Simulation summary

Compound; Symmetry; Case; Theory; Remark; Result
gas-phase electron-impact dissociative ionization e + SiClI → SiI⁺ + Cl + 2e; -; -; r2SCAN-D4//ωB97X-D3(BJ); not checked against measurements; thermochemical threshold at 0 K 11.63 eV
bare Ru(0001); -; "reaction RuO4 → RuO3* + O* at a full inhibitor layer of hexafluoroacetylacetone (enol) (bound by Hhfac → C5HO2F6* + ½ H2; 2.5 per nm²), 1.57 nm² cell, gas at 10 Pa"; transition-state theory on optB88-vdW//r2SCAN+rVV10; "not checked against measurements; from a constrained structure, not a true saddle; its electronic state is in doubt; other bonds change too; the rate leaves out the wait in a deeper state, so may be far too fast; the top may be a constrained point on the way into the layer; with estimated vibrations"; "common logarithm of the net per-site reaction rate in s⁻¹ at 150 °C, competition from other reactions ignored -2.7; common logarithm of the net per-site reaction rate in s⁻¹ at 250 °C, competition from other reactions ignored -2.1; common logarithm of the net per-site reaction rate in s⁻¹ at 350 °C, competition from other reactions ignored -1.6"
reaction Ti(cyclo[CCHCHCHCH])(Cp)* → Ti(Cp)* + cyclo[CCHCHCHCH]* on Si-terminated C54-TiSi2(111); -; -; optB88-vdW//rev-vdW-DF2; the same calculation in rev-vdW-DF2 missed its lab check; E_TS − E_IS, with the adsorbed reactant as initial state 1.04 eV
polar orthorhombic HfO2 (space group Pca2_1) with 3.12% of the cations replaced by La and 3.12% by Nb; -; zero external stress, single Hf30LaNbO64 SQS cell, concerted ferroelectric switching via tetragonal geometry; r²SCAN; not checked against measurements; "ferroelectric switching barrier 72.4 meV per formula unit; relative energy of the reversed state (initial state = 0, dopants not redistributed) -3.7 meV per formula unit; half of the polarisation reversal 2P_s along the c-axis 51.0 μC cm⁻²"
Nb-site Al in amorphous NbN; -; averaged over sites; r²SCAN; a learned potential made the glass; "Bader charge of Al 2.27 e; Bader atomic volume of Al 4.9 Å^3; Al magmom 0.0 μ_B; d_min(Al–X), X = any neighbouring atom 1.97 Å"
H at an interstitial site in amorphous In-Zn oxide (In:Zn = 1:5 at. ratio); -; 150-atom cell, configuration 4; HISS + transition-state theory with r2SCAN prefactors; "a learned potential made the glass; the activation energy is too high, to judge by measurements"; "log10 D (cm²/s) at 100 °C, q = +1 -17.5; log10 D (cm²/s) at 200 °C, q = +1 -14.3; log10 D (cm²/s) at 300 °C, q = +1 -12.3; log10 D (cm²/s) at 400 °C, q = +1 -10.9"
α-quartz silicon(IV) oxide; -; O vacancy defect (Vac_{O}), charge +1, spin 1/2, about C1 symmetry, nucleus: O with 2 Si at 1.61 to 1.62 Å, 1.62 Å from the atom with the most spin, the 3rd highest in isotropic coupling's size of 3 such; r2SCAN on HSE06 geometries; "this charge is never the stable one; in a test radical the isotropic part was over 25% off the all-electron value"; "¹⁷O Fermi contact term -57.3 MHz; electron–nuclear dipolar coupling constant T for ¹⁷O (A∥ = A_iso + 2T) -13.0 MHz"
NH adsorbed on Si-terminated tetragonal MoSi2(112); -; -; r2SCAN+rVV10//rev-vdW-DF2; the same calculation in rev-vdW-DF2 missed its lab check; formation energy w.r.t. NH3(g) + H2(g) -0.60 eV
tetragonal (P4mm) BaTiO3(001) sandwiched between MoO2-terminated SrMoO3(001) electrodes under short-circuit conditions; -; single-domain BaO-terminated slab, 17 cation layers thick, cubic perovskite SrMoO3 constrained to the slab's in-plane lattice, abrupt contacts; r2SCAN+rVV10; "not checked against measurements; carriers spilled into the film in r2SCAN+rVV10, so barriers and fields reflect a pinned band edge, not the interface"; E_⊥ in the film (normal to the film plane, negative if opposing P) -1.7 MV/cm
p(2×2) asymmetric-dimer reconstruction of clean Si(100); -; "C atom (in C2H6ClSi; bonded to 3 H and Si; one of 2 alike) of reacted SiMe2Cl2 (split into C2H6ClSi (on Si) and Cl (on Si)), adsorbed at a surface density of 0.85 × 10¹⁴ per cm²"; HSE06 ΔSCF on r2SCAN+rVV10 geometries; "not checked against measurements; other products may be lower"; core-level C 1s binding-energy shift (relative to C bonded to 3 H and Si in gaseous SiMe2Cl2) -1.28 eV
monoclinic HfO2; P21/c; La on Hf's site, net spin 1 μB at charge 0 and 0 μB at charge -1; DD-r2SCAN; "from an extrapolated curve; such values missed their lab check"; "structural relaxation energy of the q = 0 state from the atomic positions of the q = -1 state 1.22 eV; mean number of phonons emitted (Huang–Rhys factor) on relaxing in charge state 0 from the charge -1 geometry 39"
ZrN; Fm-3m; neutral N vacancy, removed N referred to the pure element; PBEsol on rescaled r2SCAN geometries; not checked against measurements; formation enthalpy 3.35 eV
gas-phase reaction CH3NCHC(CH2)OH → CH2CCHNCH2 + H2O; -; -; ωB97M(2)//PBE0-D3(BJ); not checked against measurements; enthalpy of reaction at 298 K 153.9 kJ mol⁻¹
AlCl/W(110); -; surface cell area 1.14 nm²; optB88-vdW//rev-vdW-DF2; not checked against measurements; "average chemisorption or physisorption energy per adsorbate at 0.9 per nm², negative if bound -2.75 eV; average chemisorption or physisorption energy per adsorbate at 7.0 per nm², negative if bound -2.98 eV; average chemisorption or physisorption energy per adsorbate at 8.8 per nm², negative if bound -2.96 eV; average chemisorption or physisorption energy per adsorbate at 10.5 per nm², negative if bound -2.87 eV; average chemisorption or physisorption energy per adsorbate at 12.3 per nm², negative if bound -2.41 eV"
adsorbate-free Cu(100) surface; -; ordered monolayer of the thiol C18H38S (R-SH → RS* + ½ H2, R = octadecyl), molecules packed at 4.51 per nm², 2 to a cell; optB88-vdW on rev-vdW-DF2 geometries; "not checked against measurements; without the metal adatoms that real thiolates bind"; grafting energy per molecule from the vapour onto the ungrafted surface (favourable when negative) -3.46 eV
InN(10-10) clean surface; -; reaction Si (adatom) + In (top layer) → Si (top layer) + In (adatom) (incorporation of an adatom), 1.61 nm² surface cell; r2SCAN+rVV10; -; "Bader charge of the Si atom (as an adatom) 1.16 e; Bader charge of the Si atom (in the top layer) 2.93 e"
Al3Hf; I4/mmm; Al vacancy defect (Vac_{Al}), 4d Wyckoff site of Al, TiAl3 structure type, Pearson symbol tI8; RPBE + dilute-defect thermodynamics; not checked against measurements; low-temperature effective formation energy at exact stoichiometry 2.39 eV
one Co atom on suspended single-layer 1T-TiS2 with a closest-spaced pair of V_S, one per face; -; -; HSE06+rVV10 on r2SCAN+rVV10 geometries; "the same calculation in r2SCAN+rVV10 missed its lab check; includes a lasting relaxation of the sheet; the empty opening is metastable"; "binding strength at the deepest site, measured from the isolated atom (positive if bound) 3.32 eV; energy of the transition state for crossing the sheet, with the free atom as zero -2.46 eV; energy change from an adatom on the pristine sheet to the most stable site -0.11 eV; energy at the through-sheet saddle point with respect to an adatom on the defect-free sheet 0.76 eV"
indium gallium zinc oxide (InGaZnO4); P2/m; pair made of an In vacancy defect and Al replacing Zn (Vac_{In}–Al_{Zn}), cation-ordered supercell, global-minimum configuration found per charge state; HSE06; not checked against measurements; "(-/2-) level relative to the valence band maximum 1.29 eV; pressure coefficient of the (-1/-2) transition level relative to the valence band maximum -6 meV/GPa; linear pressure coefficient of E_CBM − ε(-1/-2) 29 meV/GPa"
interstitial H in a stack of monoclinic HfO2(010) between Mo(110) electrodes with 5.6 more O per nm²; -; sheet concentration of 9.4×10¹³ cm⁻² in monoclinic-phase HfO2, located 4.1 Å from the electrode's outer atomic plane at interface 1; r²SCAN; "one site in one model; the defect moves or rebonds away from this site; only one void was searched; not checked against measurements"; defect formation energy, E_F set by the metal electrode, μ from the total energy of the H2 molecule 0.90 eV
gaseous Ti(NMe2)2(OH); -; name: bis(dimethylamido)(hydroxo)titanium; ωB97M-V//ωB97X-D3(BJ); -; energy of the optimised cation relative to the vertically ionised molecule -0.28 eV
gaseous RhCl(PF3); -; name: chloro(trifluorophosphine)rhodium; B2GP-PLYP-D3(BJ)//ωB97X-D3(BJ); a ground state's spin is unsure; singlet energy relative to the triplet (without ZPE) 0.05 eV
non-crystalline In-Zn oxide of metal composition In:Zn = 1:1; -; "Zn atom (neighbours O at 1.94, 1.95, 1.97 and 2.03 Å; nearest metal Zn at 2.82 Å; 4.09 Å from the defect) at interstitial H (charge 0; as H on metal; nearest metals Zn at 1.7 Å, In at 2.1 Å, Zn at 2.4 Å, Zn at 2.9 Å and In at 3.0 Å)"; r²SCAN; "a learned potential made the glass; the structure isn't a minimum in HSE06; this form is never the stable one in HSE06"; "l = 0 component of the spin population in the atom's PAW augmentation sphere 0.001 electrons; on-site p spin magnetisation within the PAW radius 0.004 electrons; spin-up minus spin-down d occupation in the atom's PAW sphere 0.008 electrons"
Mg-substituted ZnO in the zinc blende structure, with a Mg cation site fraction of 50%; -; zero stress, one Zn24Mg24O48 special quasirandom structure (SQS); r²SCAN; not checked against measurements; relative energy (wurtzite phase = 0) 30.2 meV per formula unit
hydroxylated monoclinic ZrO2(-111), with 4.5 bridging OH per nm²; -; "O atom (in C6H18N3O3Zr; bonded to C and O) of the adsorbed product of the step O-Zr(NMe2)3* + O3 → O-Zr(NMe2)2(NMeCH2-OOOH)* (earlier: Zr(NMe2)4 binds at O-H and loses NMe2 as HNMe2), coverage 0.75 per nm²"; r2SCAN ΔSCF on r2SCAN+rVV10 geometries; "its lab check passed, but had no case like this; the product may have lower forms"; initial-state contribution to the O 1s core-level shift relative to the substrate peak 2.98 eV
gas-phase dissociative electron attachment e⁻ + RuCpCl(CO)2 → RuCpCl(CO)⁻ + CO; -; -; B2GP-PLYP-D3(BJ)//ωB97X-D3(BJ); not checked against measurements; thermochemical threshold at 0 K -0.09 eV
4H-SiC; P63mc; interstitial B, net spin 0 μB at charge +3 and 1 μB at charge +2, in a metastable form at charge +3; DD-r2SCAN; -; "mass-weighted lattice relaxation ΔQ between the +3 and +2 charge states 0.85 amu^½ Å; max. atomic displacement, +3/+2 0.15 Å"
beta-trisilicon tetranitride; -; pair made of a N vacancy defect and Ge replacing Si (Vac_{N}–Ge_{Si}), N site with 3 Si ligands, mean bond length 1.73 Å, net spin moment 0 μB when the charge is +3 and 1 μB when it is +2; DD-r2SCAN; "one charge is never the lowest (negative U); one vibration describes it poorly; such barriers missed their lab check, and real ones can be far lower"; "Marcus barrier for electron capture in charge state +3 1.96 eV; classical hole capture barrier at charge +2 from the configuration coordinate diagram 0.08 eV; Marcus barrier height for hole trapping at the defect with charge +2 0.11 eV"
amorphous Al2O3; -; reaction Al-O + NH3 → Al-NH2 + H-O of one molecule with one Al-O bond, at one 1.75 Å bond picked for a low product, with the attacked Al bonded to 4 O, and the leaving O to 2 Al at an angle of 141° to the bond; PBE0-D3(BJ) on r2SCAN+rVV10 geometries; "the same calculation in r2SCAN+rVV10 missed its lab check on reaction energies; a learned potential made the glass; other bonds change too; the search is unsure in glasses with a metal; the molecule splits at another bond first; the attacked bond doesn't fully break"; reaction energy ΔE referenced to the isolated molecule and the bare glass, negative if favorable -0.45 eV
wurtzite AlN; P63mc; C on N's site next to O on N's site, charge 0, atom: O with 4 Al at 1.93 to 2.03 Å, part of the defect; r²SCAN; -; O Bader charge q (ground state) -1.74 e
amorphous form of Ga2O3; -; O atom (neighbours Ga at 1.83 Å (which has 4 O), Ga at 1.91 Å (5 O), Ga at 1.94 Å (5 O)), defect-free, melt-quenched sample 3; r2SCAN ΔSCF; "not checked against measurements; a learned potential made the glass"; core-electron binding energy shift ΔCEBE of O 1s from the O mean in the defect-free film -0.26 eV
amorphous HfSiO4; -; one triplet O2 molecule, at one cell's bottleneck, in a ring of 3 Hf, 4 Si and 7 O atoms, centred 1.56 Å from the nearest atom of the undisturbed glass, closest contact O to O 2.44 Å; transition-state theory on r2SCAN+rVV10; "not checked against measurements; a learned potential made the glass; the search can miss sites where the gas takes an electron or reacts; uncertain by an order of magnitude or more; a real film may be far more permeable"; "cell-specific log10 permeability (mol/(m s Pa), dilute gas, T = 25 °C) -39.8; cell-specific log10 permeability (mol/(m s Pa), dilute gas, T = 200 °C) -30.7; cell-specific log10 permeability (mol/(m s Pa), dilute gas, T = 400 °C) -26.1; cell-specific log10 permeability (mol/(m s Pa), dilute gas, T = 900 °C) -21.3"